Compound, Space group, Case, Theory, Result, observed
TiWAl6, C2/m, -, PBE, volumetric mass density 5.300 g/cc; mean nearest-neighbour distance 2.697 Å; a-axis length 9.277 Å; b 3.801 Å; c 7.674 Å; β (conventional cell) 114.3 degrees, -
cubic WO3, -, -2% uniaxial strain along [110], PBEsol, volumetric mass density 7.055 g/cc; mean nearest-neighbour distance 1.896 Å; minimum first-shell distance around O 1.895 Å; longest O bond length in the first coordination shell 1.901 Å; mean lateral strain ε_lat 0.691 %, "unstrained WO3 (P21/c): density = 7.16 g/cm³ (crystalline, approximate)"